Simulation summary

| compound | space group | system | functional | ΔH_f [eV per atom] | experiment |
|---|---|---|---|---|---|
| Sc2BeB2C | Pmm2 | - | r²SCAN+rVV10 | -0.7 | - |
| praseodymium tribromide (PrBr3) | P63/m | - | r²SCAN+rVV10 | -2.2 | formation enthalpy -225 kcal/mol (298 K) |
| Cl4CoSr | I41/a | - | r²SCAN+U+rVV10 | -1.9 | - |
| AlMgN5Ta2 | Cm | - | r2SCAN | -1.2 | - |
| CoGe6Y2 | Amm2 | - | r2SCAN | -0.5 | - |
| TeSeO4 | Ima2 | - | PBE | -0.9 | - |
| FePRu | Pnma | no spin | r2SCAN | -0.3 | - |
| AuCs3Cu2Sb2 | C2/m | - | r2SCAN | -0.4 | - |
| FO3V2 | Cmcm | - | r²SCAN+U+rVV10 | -2.7 | - |
| AlBiMg4Te4 | R3m | - | r2SCAN | -0.8 | - |
| BaNiC2 | P4/mmm | - | r2SCAN | -0.1 | - |
| Be2Li10O7 | C2 | - | PBE | -2.0 | - |
| MnPdTe4 | C2/m | - | r²SCAN+rVV10 | -0.4 | - |
| Hf2LaN5Ta | Cmcm | - | PBE | -1.5 | - |
| Bi2ClNO4 | Cmm2 | - | r2SCAN | -0.9 | - |
| Br6Li3Mo | P31m | - | r²SCAN+D4 | -1.3 | - |
| CsFeS2 | Immm | - | r2SCAN | -1.1 | - |
| Ni2RbTe2 | I4/mmm | - | r²SCAN+rVV10 | -0.5 | - |
| AsCoFeO5 | C2/c | - | PBE+U | -1.5 | - |
| Cs4Pd2Sn9 | I4 | - | PBE | -0.3 | - |
| KBiPt2O6 | Cm | - | r²SCAN+rVV10 | -0.9 | - |
| B6Eu2Ir9 | P6/mmm | - | r2SCAN | -0.6 | - |
| Tl2ThF6 | P-62m | - | optB86b-vdW | -3.2 | - |
| ZrBr | P-3m1 | - | PBE | -0.9 | - |
| sulfurous oxychloride (SOCl2) | P-1 | - | r²SCAN+rVV10 | -0.7 | - |
| Cl2Re | R-3m | - | r2SCAN | 0.5 | - |
| bismuth magnesium titanate (Bi2MgTiO6) | R3 | - | r2SCAN | -2.3 | - |
| BiCsInSb | C2/m | - | r²SCAN+rVV10 | -0.4 | - |
| HgSe | R-3c | - | r²SCAN+rVV10 | -0.1 | HgSe (F-43m): formation enthalpy -10.4 kcal/mol (298 K) |
| Cs2Li2Se5Zn3 | Cm | - | r2SCAN | -1.1 | - |
| PSiV | C2/m | - | r2SCAN | -0.4 | - |
| zinc(II) fluoride (ZnF2) | I-42d | - | r²SCAN+U | -2.4 | ZnF2 (P42/mnm): formation enthalpy -764.4 kJ/mol (298 K, fluorine bomb calorimetry) |